{"compound": "bare Ge(100), with buckled dimers (p(2×2))", "system": "surface Ge atom (bonded to 2 Ge, and to C of the adsorbate; level with the adsorbate-free surface's top heavy atom) beside reacted CH2 (inserted into a surface Ge-Ge bond), coverage 0.78 per nm²", "method": "HSE06 ΔSCF on r2SCAN+rVV10 geometries", "remark": "a 3p hole stands in for the 3d one; other products may be lower", "Ge 3d5/2 BE (vs. E_vac of the adsorbate-free surface, one-point calibration to experiment) [eV]": 33.50, "Ge 3d5/2 relative binding energy (substrate line set to zero) [eV]": -0.32}